We ran DFT (r2SCAN) on an H atom (neighbours In at 1.79 Å (which has 5 O); nearest O at 2.59 and 2.78 Å) at interstitial H (charge -1; as H on metal; nearest metals In at 1.8 Å, Ga at 2.8 Å, In at 3.1 Å, In at 3.1 Å and Zn at 3.2 Å) in low-density a-InGaZnO4 (ρ = 4.75 g/cm³) (remark: such values missed their lab check, which had only other elements; a learned potential made the glass; usually not the lowest form at this charge) and found that its ²H quadrupolar coupling constant (C_Q) is 0.046 MHz and its quadrupolar asymmetry is 0.07.